Sc3Pd2PtSn3 (P-6, no. 174) | PET-OMAD-S (machine-learned potential) (remark: doubtful: the cell and its end members may not have kept one structure) | energy of mixing from ScPtSn and ScPdSn in the P-62m structure: -10.07 meV/atom